Calculated properties

According to r2SCAN+rVV10, the reaction Si-Si + HF → Si-F + H-Si of one molecule with one Si-Si bond in Si52N56H16 model of Si-rich a-SiN:H with 13% hydrogen content (at one 2.6 Å bond picked for a low transition state, with the attacked Si bonded to 2 N and 2 Si, and the leaving Si to 1 N and 3 Si at angles of 109°, 112° and 126° to the bond, in the product) (remark: the glass is a bond-switching model) has a distance from the attacked Si to the leaving Si of 3.28 Å, a distance from the attacked Si to the molecule's F of 1.65 Å, a distance from the molecule's F to the transferred H of 2.07 Å and a distance from the leaving Si to the transferred H of 1.49 Å.

At the r2SCAN+rVV10 level, the reaction Si-Si + HF → Si-F + H-Si of one molecule with one Si-Si bond in a-SiOₓ (x = 1.75, Si40O70 model) (at one 2.38 Å bond picked as typical, with the attacked Si bonded to 3 O and 1 Si, and the leaving Si to 3 O and 1 Si at angles of 109°, 110° and 117° to the bond, with the molecule beside it, before it reacts) (remark: the glass is a bond-switching model) shows a distance from the attacked Si to the leaving Si of 2.38 Å, a distance from the attacked Si to the molecule's F of 3.56 Å, a distance from the molecule's F to the transferred H of 0.95 Å and a distance from the leaving Si to the transferred H of 2.84 Å.

According to r2SCAN+rVV10, the reaction Si-Si + HF → Si-F + H-Si of one molecule with one Si-Si bond in a-SiOₓ (x = 1.5, Si44O66 model) (at one 2.42 Å bond picked for a low transition state, with the attacked Si bonded to 2 O and 2 Si, and the leaving Si to 2 O and 2 Si at angles of 101°, 105° and 125° to the bond, with the molecule beside it, before it reacts) (remark: the glass is a bond-switching model) has a distance from the attacked Si to the leaving Si of 2.42 Å, a distance from the attacked Si to the molecule's F of 5.10 Å, a distance from the molecule's F to the transferred H of 0.95 Å and a distance from the leaving Si to the transferred H of 4.43 Å.

At the r2SCAN+rVV10 level, the reaction Si-Si + H2O → Si-OH + H-Si of one molecule with one Si-Si bond in a-Si:H with 10 at.% H (H12Si108 model) (at one 2.45 Å bond picked for a low transition state, with the attacked Si bonded to 1 H and 3 Si, and the leaving Si to 4 Si at angles of 109°, 119° and 122° to the bond, with the molecule beside it, before it reacts) (remark: a learned potential made the glass) shows a distance from the attacked Si to the leaving Si of 2.45 Å, a distance from the attacked Si to the molecule's O of 3.83 Å, a distance from the molecule's O to the transferred H of 0.97 Å and a distance from the leaving Si to the transferred H of 6.50 Å.

According to r2SCAN+rVV10, the reaction Si-Si + H2 → Si-H + H-Si of one molecule with one Si-Si bond in a-SiC:H (42 at.% H, Si40C44H60) (at one 2.41 Å bond picked as typical, with the attacked Si bonded to 3 C and 1 Si, and the leaving Si to 3 C and 1 Si at angles of 100°, 104° and 118° to the bond, with the molecule beside it, before it reacts) (remark: the glass is a bond-switching model; other bonds change too; the molecule is no longer intact at the start) has a distance from the attacked Si to the leaving Si of 2.64 Å, a distance from the attacked Si to the molecule's attacking H of 1.51 Å, a distance from the molecule's attacking H to the transferred H of 2.00 Å and a distance from the leaving Si to the transferred H of 1.51 Å.